Relaxed structures from a DFT study of interstitial O at the Ga core of the 90° Shockley partial in GaSb (F-43m)

They can include metastable forms and reference structures, such as a clean host or a free molecule. Learned potentials proposed many of the starting structures, and made any amorphous part.

The defect in the dipole's cell (Ga288OSb288), relaxed in r2SCAN:
577
Lattice="21.2393 -21.3152 0.0118 23.7565 21.3152 -0.032 0 0 17.3492" pbc="T T T"
Sb 22.119 -18.205 0.012
Ga 24.598 -17.312 0.011
Sb 24.491 -14.656 0.007
Sb 16.976 -14.635 0.01
Ga 19.487 -13.748 0.012
Ga 26.959 -13.727 0.002
Sb 11.885 -11.097 0.019
Sb 19.447 -11.086 0.009
Sb 26.922 -11.084 -0.001
Ga 21.958 -10.207 0.005
Sb 29.426 -7.569 -0.005
Sb 21.988 -7.547 0.006
Ga 24.496 -6.658 0.001
Ga 31.915 -6.704 0.016
Ga 9.295 -6.618 0.018
Ga 16.989 -6.64 0
Sb 31.962 -4.053 0.016
Sb 9.207 -3.955 0.025
Sb 24.616 -3.996 0
Ga 19.677 -3.104 -0.006
Ga 27.125 -3.098 -0.007
Sb 20.033 -0.457 -0.007
Ga 1.22 0.452 0.032
Sb 22.864 3.106 -0.006
Sb 38.351 3.066 0.005
Sb 15.532 3.244 -0.007
Ga 25.385 4.012 -0.005
Ga 40.847 4.021 -0.01
Ga 18.008 4.062 -0.001
Sb 33.099 6.607 0.024
Sb 18.07 6.692 0.003
Sb 25.502 6.669 -0.003
Ga 28.023 7.549 0.002
Ga 35.631 7.524 -0.006
Ga 20.553 7.567 -0.004
Sb 20.57 10.212 0
Sb 28.06 10.212 -0.001
Ga 15.606 11.046 0.023
Ga 23.055 11.107 -0.009
Ga 30.577 11.098 0.013
Sb 23.01 13.762 -0.011
Sb 30.547 13.767 -0.005
Ga 18.047 14.574 -0.016
Ga 25.5 14.654 -0.015
Ga 20.388 18.185 -0.018
Sb 3.759 -0.445 0.096
Ga 8.605 0.426 0.078
Ga 33.075 3.914 0.07
Sb 15.577 13.682 0.066
Ga 34.46 -3.261 0.189
Ga 14.973 0.685 0.329
Sb 34.982 -0.682 0.694
Ga 12.694 0.681 1.337
Sb 37.619 -0.655 1.919
Sb 13.279 -3.853 1.989
Sb 11.891 3.163 2.014
Sb 30.626 -11.104 2.143
Ga 13.191 -6.538 2.097
Ga 7.807 -3.031 2.145
Ga 15.895 -3.032 2.13
Sb 31.105 -0.497 2.122
Sb 23.74 -0.443 2.148
Ga 26.288 0.461 2.091
Ga 42.507 0.474 2.14
Ga 7.037 4.043 2.126
Ga 14.301 4.156 2.125
Ga 9.419 7.583 2.096
Sb 21.633 17.288 2.15
Ga 24.097 18.196 2.145
Sb 18.388 -18.19 2.179
Ga 20.878 -17.292 2.182
Sb 20.754 -14.64 2.177
Sb 28.193 -14.632 2.153
Ga 15.661 -13.793 2.18
Ga 23.249 -13.758 2.173
Sb 15.655 -11.105 2.171
Sb 23.204 -11.102 2.17
Ga 33.124 -10.29 2.158
Ga 10.629 -10.167 2.192
Ga 18.18 -10.205 2.18
Ga 25.693 -10.207 2.17
Sb 33.11 -7.664 2.164
Sb 25.717 -7.555 2.169
Sb 10.647 -7.47 2.169
Sb 18.218 -7.532 2.185
Ga 20.746 -6.657 2.176
Ga 28.209 -6.675 2.16
Sb 5.34 -3.986 2.161
Sb 20.876 -3.993 2.182
Sb 28.303 -4.019 2.162
Ga 37.996 -3.27 2.167
Ga 30.795 -3.155 2.187
Ga 23.401 -3.093 2.166
Sb 16.447 -0.412 2.233
Ga 5.079 0.452 2.249
Ga 18.934 0.452 2.193
Sb 4.597 3.096 2.168
Sb 19.163 3.108 2.17
Sb 26.642 3.108 2.151
Ga 36.935 3.862 2.167
Ga 21.655 4.003 2.166
Ga 29.211 3.969 2.16
Sb 29.297 6.644 2.162
Sb 36.887 6.571 2.156
Sb 21.766 6.658 2.165
Sb 14.356 6.764 2.164
Ga 31.842 7.508 2.206
Ga 16.85 7.565 2.172
Ga 24.261 7.56 2.165
Sb 16.852 10.196 2.187
Sb 24.296 10.218 2.165
Sb 31.868 10.204 2.18
Ga 19.327 11.089 2.169
Ga 26.798 11.108 2.164
Sb 19.282 13.734 2.169
Sb 26.765 13.769 2.161
Ga 21.754 14.637 2.16
Ga 29.269 14.669 2.16
Sb 23.768 20.855 2.159
Ga 35.583 -6.816 2.276
Sb 34.289 3.012 2.292
Sb 35.554 -4.185 2.376
Sb 7.665 -0.371 2.406
Ga 33.55 0.446 2.612
Sb 12.813 -0.283 3.878
Ga 12.327 -2.853 4.237
Sb 41.222 -0.462 4.245
Ga 29.875 0.45 4.242
Ga 38.649 0.453 4.201
Ga 10.677 4.092 4.219
Sb 10.657 6.723 4.247
Sb 22.127 -18.203 4.35
Ga 24.605 -17.309 4.35
Sb 24.484 -14.66 4.342
Sb 16.973 -14.649 4.343
Ga 19.485 -13.76 4.343
Ga 26.963 -13.773 4.335
Sb 19.45 -11.099 4.342
Sb 26.908 -11.127 4.334
Ga 29.389 -10.256 4.318
Ga 14.4 -10.158 4.33
Ga 21.959 -10.216 4.339
Sb 21.992 -7.557 4.338
Sb 29.38 -7.624 4.328
Sb 14.422 -7.465 4.303
Ga 31.878 -6.851 4.332
Ga 24.494 -6.659 4.335
Sb 31.879 -4.233 4.33
Sb 24.614 -4.002 4.33
Ga 19.637 -3.08 4.347
Ga 27.116 -3.107 4.327
Sb 27.389 -0.453 4.302
Ga 1.242 0.459 4.33
Sb 22.876 3.105 4.332
Sb 38.319 3.098 4.32
Sb 8.214 3.193 4.319
Sb 15.478 3.157 4.276
Ga 17.958 4.014 4.334
Ga 25.399 4.004 4.323
Ga 40.843 4.007 4.307
Sb 18.05 6.659 4.34
Sb 25.514 6.667 4.327
Ga 20.535 7.543 4.333
Ga 35.632 7.51 4.336
Ga 13.127 7.595 4.333
Ga 28.035 7.554 4.327
Sb 13.115 10.218 4.339
Sb 20.56 10.191 4.333
Sb 28.074 10.225 4.328
Ga 23.043 11.095 4.334
Ga 30.594 11.127 4.339
Sb 23 13.749 4.331
Sb 30.588 13.814 4.33
Ga 18.046 14.596 4.347
Ga 25.486 14.641 4.328
Sb 25.35 17.296 4.321
Ga 20.396 18.201 4.315
Sb 11.887 -11.105 4.356
Ga 9.382 -6.597 4.363
Ga 16.968 -6.6 4.352
Sb 39.206 -4.072 4.362
Sb 8.942 -3.927 4.378
Sb 17.065 -3.927 4.361
Ga 4.07 -3.115 4.355
O 10.506 -2.772 4.378
Sb 3.75 -0.455 4.354
Sb 20.007 -0.435 4.42
Ga 15.252 0.512 4.389
Ga 22.553 0.454 4.357
Sb 30.438 3.066 4.357
Sb 33.094 6.596 4.406
Ga 15.615 11.03 4.365
Sb 15.597 13.657 4.406
Ga 34.287 -3.289 4.541
Ga 33.058 3.9 4.467
Ga 8.826 0.614 4.674
Sb 33.802 -0.695 5.065
Ga 11.109 0.617 5.672
Sb 31.153 -0.669 6.261
Sb 37.663 -0.502 6.434
Ga 42.486 0.458 6.421
Sb 11.827 3.123 6.365
Ga 9.431 7.567 6.436
Sb 18.36 -18.203 6.514
Ga 20.858 -17.307 6.517
Sb 20.742 -14.651 6.517
Sb 28.193 -14.624 6.516
Ga 23.239 -13.77 6.513
Ga 15.708 -13.74 6.511
Sb 15.679 -11.07 6.496
Sb 23.192 -11.114 6.511
Sb 30.631 -11.11 6.483
Ga 33.115 -10.254 6.519
Ga 10.631 -10.173 6.528
Ga 18.2 -10.194 6.508
Ga 25.682 -10.224 6.5
Sb 25.698 -7.574 6.505
Sb 33.105 -7.628 6.529
Sb 10.651 -7.478 6.541
Sb 18.236 -7.531 6.503
Ga 20.76 -6.656 6.506
Ga 28.19 -6.713 6.5
Ga 13.194 -6.548 6.495
Sb 28.254 -4.069 6.502
Sb 20.889 -3.998 6.502
Sb 13.283 -3.862 6.504
Ga 30.741 -3.27 6.478
Ga 37.954 -3.168 6.509
Ga 23.414 -3.099 6.502
Sb 23.763 -0.452 6.515
Ga 26.268 0.479 6.494
Sb 4.598 3.113 6.51
Sb 19.139 3.096 6.508
Sb 26.623 3.122 6.504
Ga 14.305 4.007 6.462
Ga 21.646 3.988 6.499
Ga 29.172 4.007 6.497
Ga 37.042 3.992 6.527
Ga 7.051 4.054 6.51
Sb 21.759 6.648 6.502
Sb 14.33 6.656 6.483
Sb 29.283 6.671 6.506
Sb 36.954 6.659 6.503
Ga 16.817 7.525 6.51
Ga 24.259 7.543 6.498
Ga 31.819 7.548 6.542
Sb 16.839 10.166 6.532
Sb 24.291 10.201 6.5
Sb 31.861 10.229 6.517
Ga 19.321 11.057 6.503
Ga 26.794 11.086 6.5
Sb 19.29 13.703 6.501
Sb 26.751 13.745 6.496
Ga 21.752 14.642 6.498
Ga 29.253 14.634 6.503
Sb 21.636 17.3 6.491
Ga 24.103 18.208 6.494
Sb 23.792 20.871 6.465
Ga 35.591 -6.804 6.58
Sb 35.561 -4.173 6.648
Sb 5.302 -4.027 6.555
Ga 7.753 -3.067 6.611
Ga 15.857 -2.998 6.57
Sb 7.337 -0.433 6.608
Ga 4.859 0.453 6.559
Ga 18.702 0.454 6.586
Sb 34.522 3.065 6.636
Sb 16.107 -0.334 6.735
Ga 35.237 0.492 6.944
Sb 11.082 -0.411 8.193
Ga 11.716 -3 8.53
Ga 30.142 0.452 8.544
Ga 10.696 4.081 8.549
Sb 14.452 -7.517 8.645
Sb 27.558 -0.457 8.595
Sb 41.381 -0.465 8.628
Ga 38.899 0.438 8.555
Sb 30.477 3.094 8.637
Sb 10.651 6.708 8.604
Ga 13.132 7.556 8.647
Sb 22.119 -18.204 8.688
Ga 24.597 -17.311 8.686
Sb 24.491 -14.655 8.681
Sb 16.976 -14.635 8.686
Ga 19.487 -13.748 8.688
Ga 26.96 -13.728 8.672
Sb 11.886 -11.098 8.701
Sb 19.447 -11.086 8.684
Sb 26.922 -11.085 8.671
Ga 14.411 -10.193 8.671
Ga 21.958 -10.207 8.68
Ga 29.413 -10.214 8.651
Sb 29.426 -7.569 8.668
Sb 21.988 -7.547 8.682
Ga 24.496 -6.658 8.677
Ga 31.915 -6.704 8.689
Ga 9.295 -6.62 8.695
Ga 16.991 -6.641 8.676
Sb 31.962 -4.053 8.688
Sb 39.196 -4.101 8.655
Sb 9.206 -3.957 8.693
Sb 17.133 -3.98 8.681
Sb 24.616 -3.996 8.677
Ga 4.074 -3.101 8.734
Ga 19.678 -3.105 8.682
Ga 27.124 -3.097 8.668
Sb 20.031 -0.458 8.68
Ga 8.608 0.425 8.748
Ga 1.222 0.453 8.711
Ga 22.54 0.458 8.661
Sb 8.276 3.103 8.654
Sb 22.864 3.105 8.673
Sb 38.351 3.066 8.68
Sb 15.523 3.237 8.671
Ga 33.076 3.913 8.744
Ga 25.385 4.012 8.672
Ga 40.847 4.021 8.665
Ga 18.001 4.055 8.674
Sb 33.1 6.607 8.699
Sb 18.067 6.688 8.679
Sb 25.502 6.668 8.674
Ga 28.023 7.548 8.678
Ga 35.631 7.523 8.671
Ga 20.55 7.564 8.672
Sb 13.122 10.182 8.656
Sb 20.568 10.209 8.677
Sb 28.059 10.211 8.675
Ga 15.605 11.046 8.699
Ga 23.053 11.106 8.669
Ga 30.577 11.096 8.689
Sb 15.577 13.682 8.742
Sb 23.009 13.76 8.667
Sb 30.547 13.765 8.675
Ga 18.046 14.574 8.66
Ga 25.499 14.653 8.669
Sb 25.353 17.309 8.677
Ga 20.388 18.184 8.662
Sb 3.763 -0.442 8.774
Ga 34.46 -3.26 8.861
Ga 14.962 0.676 9.008
Sb 34.981 -0.681 9.367
Ga 12.67 0.658 10.006
Sb 37.618 -0.654 10.593
Sb 13.222 -3.858 10.672
Sb 11.885 3.149 10.691
Sb 28.193 -14.629 10.825
Ga 23.249 -13.757 10.847
Sb 15.655 -11.105 10.849
Sb 23.204 -11.102 10.844
Sb 30.626 -11.104 10.816
Ga 33.123 -10.288 10.832
Ga 25.694 -10.209 10.843
Sb 33.109 -7.663 10.838
Sb 25.718 -7.556 10.843
Ga 28.21 -6.676 10.834
Ga 13.175 -6.544 10.77
Sb 28.305 -4.019 10.836
Ga 37.992 -3.27 10.84
Ga 23.404 -3.094 10.845
Ga 15.858 -3.043 10.815
Sb 31.107 -0.497 10.796
Sb 23.742 -0.445 10.826
Ga 26.29 0.461 10.768
Ga 42.507 0.475 10.816
Sb 4.599 3.099 10.843
Sb 19.153 3.103 10.846
Sb 26.644 3.107 10.827
Ga 36.936 3.862 10.842
Ga 7.038 4.047 10.792
Ga 21.649 4.001 10.843
Ga 29.212 3.97 10.835
Ga 14.292 4.146 10.805
Sb 29.298 6.644 10.838
Sb 36.888 6.571 10.833
Sb 21.764 6.656 10.841
Sb 14.352 6.756 10.841
Ga 9.42 7.584 10.767
Ga 16.846 7.559 10.848
Ga 24.261 7.562 10.841
Sb 24.3 10.221 10.84
Ga 19.324 11.085 10.846
Ga 26.805 11.116 10.841
Sb 19.28 13.731 10.845
Sb 26.778 13.779 10.838
Ga 21.752 14.634 10.838
Ga 29.286 14.685 10.845
Sb 21.624 17.286 10.834
Ga 24.085 18.196 10.841
Sb 23.767 20.856 10.835
Sb 18.388 -18.189 10.854
Ga 20.879 -17.291 10.858
Sb 20.755 -14.64 10.852
Ga 15.661 -13.793 10.856
Ga 10.623 -10.159 10.87
Ga 18.18 -10.206 10.856
Sb 10.633 -7.462 10.857
Sb 18.216 -7.533 10.863
Ga 35.582 -6.816 10.95
Ga 20.746 -6.658 10.853
Sb 5.445 -3.966 10.872
Sb 20.879 -3.995 10.864
Ga 30.797 -3.155 10.86
Ga 7.96 -3.021 10.908
Sb 16.42 -0.429 10.915
Ga 18.913 0.447 10.876
Ga 5.084 0.455 10.925
Ga 31.842 7.508 10.881
Sb 16.85 10.191 10.863
Sb 31.868 10.203 10.855
Sb 35.551 -4.185 11.049
Sb 34.29 3.012 10.966
Sb 7.678 -0.358 11.086
Ga 33.55 0.446 11.286
Sb 12.676 -0.379 12.545
Ga 12.085 -2.974 12.902
Sb 41.218 -0.461 12.919
Ga 29.878 0.45 12.917
Ga 38.647 0.454 12.875
Sb 15.441 3.101 12.949
Ga 10.68 4.101 12.891
Sb 10.658 6.73 12.921
Sb 22.131 -18.202 13.024
Ga 24.608 -17.307 13.025
Sb 24.485 -14.658 13.016
Sb 16.973 -14.649 13.018
Ga 19.485 -13.76 13.018
Ga 26.964 -13.773 13.009
Sb 11.883 -11.103 13.031
Sb 19.451 -11.099 13.017
Sb 26.909 -11.127 13.008
Ga 29.389 -10.255 12.991
Ga 14.395 -10.154 13.005
Ga 21.96 -10.218 13.014
Sb 21.994 -7.559 13.013
Sb 29.38 -7.623 13.002
Sb 14.411 -7.46 12.979
Ga 31.878 -6.85 13.007
Ga 24.496 -6.661 13.01
Ga 16.96 -6.603 13.028
Ga 9.386 -6.495 13.035
Sb 31.878 -4.233 13.004
Sb 39.196 -4.073 13.037
Sb 24.62 -4.005 13.005
Sb 17.047 -3.931 13.038
Sb 9.411 -3.786 13.037
Ga 4.106 -3.117 13.028
Ga 19.625 -3.084 13.023
Ga 27.121 -3.108 13.002
Sb 3.755 -0.457 13.027
Sb 27.393 -0.454 12.977
Ga 1.246 0.46 13.003
Ga 22.55 0.454 13.031
Sb 22.875 3.106 13.006
Sb 30.44 3.065 13.032
Sb 38.319 3.098 12.995
Sb 8.212 3.221 12.997
Ga 17.927 3.983 13.008
Ga 25.4 4.008 12.998
Ga 40.843 4.007 12.982
Sb 18.036 6.637 13.014
Sb 25.517 6.672 13.002
Ga 20.524 7.531 13.008
Ga 35.631 7.512 13.011
Ga 13.128 7.598 13.007
Ga 28.04 7.564 13.001
Sb 13.115 10.221 13.013
Sb 20.556 10.183 13.007
Sb 28.086 10.237 13.003
Ga 15.615 11.03 13.04
Ga 23.041 11.092 13.009
Ga 30.609 11.148 13.013
Sb 23.002 13.748 13.005
Sb 30.616 13.837 13.005
Ga 18.044 14.595 13.022
Ga 25.491 14.644 13.002
Sb 25.374 17.299 12.995
Ga 20.381 18.202 12.991
Sb 20.001 -0.438 13.095
Ga 15.162 0.429 13.063
Ga 33.059 3.9 13.142
Sb 33.094 6.596 13.081
Sb 15.595 13.657 13.081
Ga 34.286 -3.288 13.216
Ga 8.797 0.654 13.364
Sb 33.803 -0.694 13.74
Ga 11.08 0.644 14.375
Sb 31.154 -0.67 14.937
Sb 11.824 3.138 15.043
Sb 37.662 -0.502 15.109
Ga 42.485 0.459 15.093
Ga 14.309 4.005 15.134
Ga 9.43 7.572 15.11
Ga 24.094 18.208 15.149
Sb 23.791 20.871 15.136
Sb 18.36 -18.202 15.187
Ga 20.859 -17.307 15.19
Sb 20.742 -14.651 15.191
Sb 28.192 -14.619 15.193
Ga 23.24 -13.771 15.188
Ga 15.707 -13.74 15.185
Sb 15.677 -11.07 15.169
Sb 23.193 -11.114 15.186
Sb 30.63 -11.107 15.157
Ga 33.115 -10.253 15.193
Ga 10.623 -10.164 15.199
Ga 18.2 -10.194 15.182
Ga 25.683 -10.225 15.176
Sb 25.7 -7.575 15.18
Sb 33.105 -7.627 15.203
Sb 10.633 -7.468 15.2
Sb 18.234 -7.532 15.177
Ga 20.759 -6.658 15.179
Ga 28.192 -6.714 15.175
Ga 13.17 -6.547 15.17
Sb 28.256 -4.07 15.178
Sb 5.418 -4.002 15.186
Sb 20.892 -4.001 15.17
Sb 13.212 -3.856 15.166
Ga 30.743 -3.271 15.154
Ga 37.95 -3.167 15.186
Ga 23.416 -3.1 15.173
Ga 7.919 -3.049 15.185
Ga 15.814 -3.003 15.233
Sb 23.767 -0.453 15.185
Ga 4.856 0.451 15.233
Ga 26.27 0.479 15.166
Sb 4.6 3.112 15.184
Sb 19.133 3.093 15.18
Sb 26.624 3.123 15.176
Ga 21.642 3.988 15.171
Ga 29.172 4.008 15.17
Ga 37.041 3.991 15.201
Ga 7.049 4.061 15.194
Sb 21.759 6.649 15.175
Sb 14.33 6.654 15.155
Sb 29.283 6.672 15.18
Sb 36.954 6.659 15.176
Ga 16.816 7.524 15.183
Ga 24.26 7.547 15.17
Ga 31.819 7.548 15.216
Sb 16.838 10.165 15.205
Sb 24.297 10.207 15.173
Sb 31.859 10.229 15.19
Ga 19.32 11.056 15.176
Ga 26.802 11.097 15.172
Sb 19.289 13.702 15.173
Sb 26.767 13.758 15.167
Ga 21.751 14.641 15.17
Ga 29.271 14.655 15.166
Sb 21.629 17.299 15.157
Ga 35.59 -6.803 15.254
Sb 35.558 -4.173 15.324
Sb 7.338 -0.434 15.287
Ga 18.689 0.451 15.254
Sb 34.522 3.065 15.311
Sb 16.087 -0.344 15.407
Ga 35.237 0.492 15.62
Sb 11.085 -0.404 16.895
Ga 11.716 -2.994 17.249
Ga 38.9 0.438 17.229
Ga 30.142 0.452 17.218
Ga 10.692 4.091 17.229
Ga 14.41 -10.19 17.342
Ga 29.413 -10.214 17.327
Sb 14.449 -7.513 17.314
Sb 39.196 -4.101 17.328
Sb 17.13 -3.979 17.336
Ga 4.079 -3.101 17.333
Sb 27.558 -0.457 17.269
Sb 41.381 -0.465 17.301
Ga 22.542 0.459 17.327
Sb 8.275 3.105 17.335
Sb 30.476 3.094 17.31
Sb 10.649 6.715 17.278
Ga 13.133 7.557 17.319
Sb 13.123 10.183 17.329
Sb 25.358 17.31 17.315
